Task: estimate the CCSD(T)//PBE0-D3(BJ) result for the gas-phase reaction SnH3Et → SnH3 + Et.
Answer: BDE_298 271.9 kJ mol⁻¹

Q: What does r²SCAN + Landauer transport give for the Σ13 (510)[001] symmetric tilt grain boundary in fluorite CoSi2 (remark: this method missed its lab check on pure metals' clean boundaries)?
A: The spin-up specific resistance is 3.20 fΩ m² and the spin-down specific resistance is 2.93 fΩ m².

Q: What does ωB97M-V/SMD//B3LYP-D4 give for the second intermediate in the aqueous cleavage of the Ti-O bond of Ti(OH)2F-OTi(OH)3 (a cluster model of TiO2) by HF with H3O⁺ (3 further explicit waters, etchant at 1 mol/L, its parts already together, a path on which the metal first binds the new group; at this point: with the bond whole and a new group other than water on the metal)?
A: The Ti-O Wiberg bond order (bond to the leaving group) is 0.40, the IAO-derived charge of the titanium center is 1.58 e and the leaving-oxygen IAO charge is -0.78 e.

Task: estimate the r²SCAN result for an H interstitial near the Al₂O₃/GaN(0001) interface (interface 2: Al₂O₃ on the (0001̄) N-terminated face of GaN, site 5.1 Å into the GaN, bonded to 1 N at q = +1, to 3 Ga at q = -1) (remark: one site in one model; one charge is only metastable; the same calculation in HSE06 missed its lab check).
Answer: thermodynamic charge transition level ε(+1/0) referenced to the GaN valence band maximum 3.09 eV

Task: estimate the HSE06 ΔSCF on r²SCAN+rVV10 geometries result for an In atom (bonded to 2 C and Cl) of gaseous chlorodimethylindium (InMe2Cl) (isolated molecular species) (remark: its lab check passed, but lacked some of these elements; its calibration, in a metal, may not carry over).
Answer: vacuum-referenced In 3d5/2 core-level binding energy calibrated against one experimental peak 451.50 eV

Q: What does r²SCAN with semicore states give for an O atom (bonded to 3 In and 1 Zn at 1.90 to 2.38 Å) in amorphous indium gallium zinc oxide with an atomic ratio of In:Ga:Zn = 4:1:1 (quenched structure 4, no defects) (remark: such values missed their lab check; a learned potential made the glass)?
A: The ¹⁷O C_Q is -2.90 MHz.

Q: What does r²SCAN+rVV10 give for the tetragonal (P42/nmc) phase of HfO₂ doped with Pb on 9.38% of cation sites, with 4.69% of the O sites vacant for charge compensation (relaxed lattice parameters and positions (zero stress), one Hf₂₉Pb₃O₆₁ SQS, no configurational averaging) (remark: not checked against measurements; the tetragonal cell is distorted, and is tetragonal only on average)?
A: The mean electronic dielectric constant is 4.90.

Q: What does ωB97M-V//ωB97X-D3(BJ) give for the gas-phase electron–HCO collision process yielding the CH⁺ fragment ion, a neutral O atom and 2 free electrons (remark: not checked against measurements)?
A: The thermodynamic energy threshold E_thr at 0 K is 18.95 eV.

Q: What does harmonic transition-state theory on r²SCAN+rVV10//rev-vdW-DF2 give for *CHCHCHCHCH → *CHCHCHCHC + *H over Ru(0001) (remark: the same calculation in rev-vdW-DF2 missed its lab check on barriers)?
A: The log10 of the forward rate coefficient in s⁻¹ at 200 °C is 12.4, the log10 of the forward rate coefficient in s⁻¹ at 300 °C is 12.5, the log10 of the forward rate coefficient in s⁻¹ at 400 °C is 12.7 and the 300 °C reverse rate constant per site at unit coverages, log10(k/s⁻¹) is 7.4.

Q: What does r²SCAN give for an O atom (bonded to 3 Ga; 3.84 Å from the defect) at an O vacancy (charge 0; the missing O was bonded to 3 Ga; nearest metals Ga at 1.5 Å, Ga at 1.7 Å, Ga at 2.2 Å, Ga at 3.3 Å and Ga at 3.5 Å) in am-Ga₂O₃ (remark: such values missed their lab check; a learned potential made the glass)?
A: The ¹⁷O C_Q is 5.37 MHz and the quadrupolar asymmetry parameter η_Q is 0.59.

Q: What does RPBE + a Boltzmann size-effect model give for B2 ScAl [No. 221] (single-crystalline, specularity parameter p = 0, average over crystal orientations) (remark: not checked against measurements; its bulk resistivity comes from a calculation that missed its lab check)?
A: The film resistivity ρ at t = 5 nm, T = 295 K is 34.9 μΩ-cm, the film resistivity ρ at t = 10 nm, T = 295 K is 26.1 μΩ-cm, the film resistivity ρ at t = 20 nm, T = 295 K is 21.3 μΩ-cm and the film resistivity ρ at t = 50 nm, T = 295 K is 18.5 μΩ-cm.

Task: estimate the G0W0@r²SCAN + r²SCAN relaxation energies result for interstitial Pt in cubic Y2O3 [Ia-3] (remark: a lower state may be missing; spin-orbit coupling matters here, and is left out; less sure for a partly filled d or f shell; an unsure finite-size correction; a charge may not be stable; the host's gap may be too narrow; not converged with the cell's size; not checked against measurements).
Answer: trap level E_t − E_v (+3/+2) 1.59 eV

Q: What does DD-PBE0 on HSE06 geometries give for N on O's site next to Si on In's site in bixbyite In2O3 [Ia-3] (charge +1, spin 1/2, on the In site with 6 O at a mean 2.19 Å, about C1 symmetry, nucleus: O with 4 In at 2.16 to 2.18 Å, 2.77 Å from the atom with the most spin) (remark: this charge is never the stable one)?
A: The ¹⁷O Fermi contact term is -8.79 MHz, the b(¹⁷O) in A∥ = a + 2b is -4.63 MHz, the e²qQ/h for ¹⁷O is 1.12 MHz and the ∫(ρ↑ − ρ↓) dV over the atom's Voronoi cell is 0.025 electrons.

Q: What does r²SCAN-D4//ωB97X-D3(BJ) give for the gas-phase dissociative electron attachment e⁻ + AlMe2(OiPr) → AlMe(OiPr)⁻ + CH3 (remark: not checked against measurements)?
A: The thermodynamic energy threshold E_thr at 0 K is 2.26 eV.

Task: estimate the B2GP-PLYP-D3(BJ)//ωB97X-D3(BJ) result for the gas-phase ion-pair formation e⁻ + SnBrI3 → SnI3⁺ + Br⁻ + e⁻ (remark: not checked against measurements).
Answer: thermodynamic energy threshold E_thr at 0 K 7.25 eV

Q: What does HISS give for an iridium atom occupying an aluminum lattice site (Ir_Al) in corundum (alumina) (μ_tot(q = +1) = 1 μB, μ_tot(q = 0) = 0 μB) (remark: such values missed their lab check)?
A: The reorganisation energy λ for q = +1, starting at the q = 0 equilibrium geometry is 1.05 eV, the electron–phonon coupling strength (Huang–Rhys factor) in charge state +1, from the geometry of charge state 0 is 12, the effective harmonic phonon energy of the q = +1 potential energy curve in the +1/0 configuration coordinate diagram is 84 meV, the reorganisation energy λ for q = 0, starting at the q = +1 equilibrium geometry is 1.06 eV, the electron–phonon coupling strength (Huang–Rhys factor) in charge state 0, from the geometry of charge state +1 is 12 and the effective harmonic phonon energy of the q = 0 potential energy curve in the +1/0 configuration coordinate diagram is 83 meV.

Task: estimate the r²SCAN result for the Ni adatom on the mixed Al/Ni-terminated NiAl(110) surface (CsCl structure) (unreconstructed surface) (remark: this method missed its lab check on pure metals' adatoms; uses lower magnetic states in which it wasn't relaxed).
Answer: migration energy along [001] 0.42 eV, ΔE_f + ΔE_m for diffusive transport along [001], stoichiometric crystal at 300 °C 1.92 eV, activation energy for migration across [001] 0.42 eV and E_f + E_m, diffusion ⊥ [001], stoichiometric, 300 °C 1.92 eV

Task: estimate the ωB97M-V/SMD//B3LYP-D4 with no outer waters result for the aqueous species FeF₆³⁻ (oct., spin mult. 6).
Answer: q_IAO(Fe) 2.00 e, average IAO charge per F ligand -0.83 e and atomic spin population of iron 4.39

Q: What does r²SCAN give for an O atom (bonded to 1 Ga and 3 Zn; 3.18 Å from the defect) at an O vacancy holding one H (charge +1; as H on metal; the missing O was bonded to 1 Ga and 3 Zn; nearest metals Ga at 1.7 Å, Zn at 2.1 Å, Zn at 2.4 Å, Zn at 2.8 Å and Zn at 3.3 Å) in amorphous indium gallium zinc oxide with an atomic ratio of In:Ga:Zn = 1:3:6 (remark: such values missed their lab check; a learned potential made the glass)?
A: The ¹⁷O C_Q is -3.13 MHz and the quadrupolar asymmetry parameter η_Q is 0.73.

Task: estimate the HISS result for As_In defect near the interface between Al₂O₃ and In-terminated InAs(001) (6.8 Å into the InAs from interface 1, the upper cation-terminated (001) face of InAs against Al2O3, at a site bonded to 4 As) (remark: one site in one model; shallow levels aren't counted).
Answer: stable defect charge at E_F − E_V = 0, with E_V that of InAs 2 e and stable charge state at the CBM of InAs 1 e

Task: estimate the r²SCAN + Boltzmann transport with a constant relaxation time result for Lu₂MgGe₂ [No. 127] (r²SCAN geometry) (remark: this method missed its lab check on Hall coefficients for a constant mean free path).
Answer: normal Hall coefficient at 295 K (low field along a, negative for n-type conduction) -1.60 ×10⁻¹⁰ m³/C, low-field ordinary Hall coefficient R_H at 295 K for B ∥ c 14.6 ×10⁻¹⁰ m³/C and ordinary ⟨R_H⟩ (295 K, B → 0, orientation average) 3.79 ×10⁻¹⁰ m³/C

Q: What does r²SCAN+rVV10 give for the reaction [C4H11O3Si]* + Ru(tmm)(CO)3 → [C4H11O3Si]Ru(tmm)(CO)2* + CO (Ru(tmm)(CO)3 = tricarbonyl(trimethylenemethane)ruthenium) at a full inhibitor layer of butyltrihydroxysilane (bound by Si(nBu)(OH)3 → SiC4H11O3* + H*; 2.8 per nm²), less one molecule per cell, on methylated amorphous SiO2 (a model of SiOCH), with 2.8 Si-CH3 and 1.4 OH per nm² (1.45 nm² cell) (remark: an unconfirmed saddle; one patch of a glass that a learned potential made; the slab may have a lower form)?
A: The net Bader charge of the reacting O atom at the TS is -1.48 e, the net Bader charge of the reacting Ru atom at the TS is 0.90 e and the net Bader charge of the reacting C atom at the TS is 1.14 e.

Task: estimate the PBE0-D3(BJ) on r²SCAN+rVV10 geometries result for the reaction Si-C + NH3 → Si-NH2 + H-C of one molecule with one Si-C bond in hydrogen-free a-SiOC containing 9 at.% carbon (Si₄₂C₁₀O₆₄ cell) (at one 1.96 Å bond picked for a low product, with the attacked Si bonded to 3 O and 1 C, and the leaving C to 4 Si at angles of 105°, 106° and 127° to the bond) (remark: the glass is a bond-switching model).
Answer: computed E_g (Γ point, unreacted cell without the molecule) 6.71 eV, computed Γ-point band gap of the supercell in the pre-reaction complex 6.69 eV and computed supercell band gap at Γ in the product state 6.55 eV

Task: estimate the PBE0-D3(BJ) result for the gas-phase reaction VO(OtBu)3 → VO(OtBu)2 + OtBu (remark: not checked against measurements).
Answer: BDE_298 351.8 kJ mol⁻¹ and ΔS_rxn at 298 K and 1 bar 240 J/(mol K)

Task: estimate the RPBE result for the antiphase boundary on (0 0 1) with displacement vector 1/2[1 0 0] in fluorite AuAl2 (remark: not checked against measurements).
Answer: APB energy 0.618 J m-2

Q: What does r²SCAN+rVV10 give for the reaction La* + 3 Cl* + 2 NH3(g) → La vacancy + LaCl3(NH3)2(g) at a top La atom (originally bonded to 8 Cl) on LaCl3(10-10) (1.96 nm² cell) (remark: not checked against measurements)?
A: The energy change of the overall reaction per etched atom is 2.63 eV.

Q: What does scalar-relativistic CCSD(T) give for an isolated neutral Na–K atom pair (lowest electronic state found, head-on collision, vs. center-of-mass energy) (remark: not checked against measurements)?
A: The apsis of the collision at 1 eV is 2.143 Å, the apsis of the collision at 3 eV is 1.832 Å, the apsis of the collision at 10 eV is 1.498 Å, the apsis of the collision at 30 eV is 1.205 Å, the apsis of the collision at 100 eV is 0.856 Å and the apsis of the collision at 300 eV is 0.609 Å.

Task: estimate the r²SCAN result for mercury on a cadmium site at an I2-type (0001) stacking fault in cadmium sulfide [No. 186] (defect charge of 0) (remark: not checked against measurements).
Answer: ΔE_seg (site adjacent to the fault plane, nearest position, negative = segregation favored) -0.011 eV and Δγ per 1% of sites (dilute random solution estimate) -0.2 mJ/m²

Task: estimate the r²SCAN-D4//ωB97X-D3(BJ) result for dissociative electron attachment to gas-phase C₂H₂ yielding H⁻ and C₂H (parent molecule: acetylene) (remark: not checked against measurements).
Answer: thermodynamic energy threshold E_thr at 0 K 4.88 eV

Q: What does transition-state theory on optB88-vdW//r²SCAN+rVV10 give for the reaction HfCpCl3 → C5H4Cl3Hf* + H* (by C-H scission; HfCpCl3 = trichloro(cyclopentadienyl)hafnium) on bare Pt(111) (1.07 nm² cell, gas at 10 Pa) (remark: r2SCAN+rVV10 missed its lab check on sticking probabilities; its electronic state is in doubt; with estimated vibrations)?
A: The log10(k/s⁻¹) from the adsorbed state at 250 °C is 5.7.

Q: What does r²SCAN ΔSCF on r²SCAN+rVV10 geometries give for a Ru atom (in C8H10O2Ru; bonded to 6 C, and to 2 W of the surface) of reacted tricarbonyl(2,3-dimethylbutadiene)ruthenium (split into C8H10O2Ru (on W) and CO (on W)) on adsorbate-free W(110) (adsorbed at an areal density of 0.88/nm²) (remark: its lab check passed, but had no case like this; its calibration, in a metal, may not carry over; other products may be lower; less sure for a transition metal in a compound)?
A: The ruthenium 3d5/2 electron binding energy below the Fermi level after calibration against a single experimental peak is 280.40 eV.

Task: estimate the transition-state theory on r²SCAN+rVV10 result for the reaction O-H* + Hf(OtBu)4 → O-Hf(OtBu)3* + tBuOH (Hf(OtBu)4 = tetrakis(tert-butoxo)hafnium) on β-Si₃N₄(0001) slab carrying 6.0 OH and 6.0 NH surface groups per nm² (A = 1.50 nm², P = 10 Pa) (remark: this method missed its lab check on sticking probabilities; the slab has a lower form).
Answer: log10 of the site-normalised net rate (s⁻¹) at 150 °C, parallel reactions not considered 2.0, log10 of the site-normalised net rate (s⁻¹) at 250 °C, parallel reactions not considered 0.3, log10 of the site-normalised net rate (s⁻¹) at 350 °C, parallel reactions not considered -0.8 and log10 of the site-normalised net rate (s⁻¹) at 450 °C, parallel reactions not considered -1.6